Simulation summary

Crystal & Space group & experiment & Theory & Result \\
\hline
Ba1 Mg2 O8 P2 & No. 142 & - & r²SCAN+U & crystallographic density Dx 4.23 g/cc; decomposition energy (negative if stable) 22 meV atom⁻¹ \\
O6 Sb1 Y3 & No. 148 & - & DFT (r2SCAN) & crystallographic density Dx 5.29 g/cc; decomposition energy (negative if stable) 192 meV atom⁻¹; atomisation energy per atom 6.31 eV per atom \\
La-Au-In compound LaAu4In2 & No. 139 & - & DFT (r2SCAN) & crystallographic density Dx 12.96 g/cc; decomposition energy (negative if stable) 18 meV atom⁻¹; atomisation energy per atom 3.77 eV per atom; total density of states (TDOS) at EF 0.29 per eV per atom \\
Re2Fe7 & P-3m1 & - & DFT (r2SCAN) & crystallographic density Dx 11.27 g/cc; decomposition energy (negative if stable) 21 meV atom⁻¹; atomisation energy per atom 5.28 eV per atom; total density of states (TDOS) at EF 0.40 per eV per atom \\
Ag1 Ca7 O48 Pd8 Te8 & No. 2 & - & r²SCANh & crystallographic density Dx 5.49 g/cc; decomposition energy (negative if stable) 4 meV atom⁻¹ \\
rhombohedral lithium metaniobate & No. 161 & density = 4.628 g/cm³ (ilmenite, single crystal) & DFT (r2SCAN) & crystallographic density Dx 4.64 g/cc; decomposition energy (negative if stable) -27 meV atom⁻¹; atomisation energy per atom 6.10 eV per atom \\
ordered Hf0.5Zr0.5C & No. 123 & - & DFT (r2SCAN) & crystallographic density Dx 9.54 g/cc; decomposition energy (negative if stable) 5 meV atom⁻¹; atomisation energy per atom 7.88 eV per atom; total density of states (TDOS) at EF 0.12 per eV per atom \\
WMo2NiB3 & Cmcm & - & DFT (r2SCAN) & crystallographic density Dx 10.80 g/cc; decomposition energy (negative if stable) 1 meV atom⁻¹; atomisation energy per atom 6.54 eV per atom; total density of states (TDOS) at EF 0.33 per eV per atom \\
vanadium gallium tin carbide V4GaSnC2 & No. 59 & - & DFT (r2SCAN) & crystallographic density Dx 6.90 g/cc; decomposition energy (negative if stable) 23 meV atom⁻¹; atomisation energy per atom 5.49 eV per atom; total density of states (TDOS) at EF 0.51 per eV per atom \\
Br2 Rb4 S1 & No. 141 & - & r²SCAN+rVV10 & crystallographic density Dx 3.21 g/cc; decomposition energy (negative if stable) 51 meV atom⁻¹; atomisation energy per atom 2.95 eV per atom \\
CaZrGe2O7 & C2/c & - & DFT (r2SCAN) & crystallographic density Dx 4.33 g/cc; decomposition energy (negative if stable) 25 meV atom⁻¹; atomisation energy per atom 5.88 eV per atom \\
Cr-Ir compound Cr3Ir7 & No. 12 & - & DFT (r2SCAN) & crystallographic density Dx 18.07 g/cc; decomposition energy (negative if stable) 9 meV atom⁻¹; atomisation energy per atom 6.27 eV per atom; total density of states (TDOS) at EF 0.64 per eV per atom \\